First-principles data

formula & space group & theory & result \\
\hline
GdAcV2O8 & I-4m2 & r2SCAN shifted to the HSE06 gap & direct absorption edge (α = 1 μm⁻¹) 4.80 eV; calculated absorption onset relative to the band gap 0.32 eV; direct absorption edge (α = 10 μm⁻¹) 5.21 eV; α$_{direct}$ at λ = 589 nm 0.00 per μm; photovoltaic efficiency limit of a 0.5 μm film from direct optical transitions 0.0 % \\
Er$_4$Ir$_7$Ge$_6$ & No. 229 & r²SCAN & bulk modulus B$_0$ 179 GPa \\
LaMoO$_4$Cl & No. 12 & r²SCAN & energy offset between the first and second valence bands 0.18 eV \\
Y2Cr4Zn3C3 & C2/c & r²SCAN & average volume per atom 13.6 Å^3/atom \\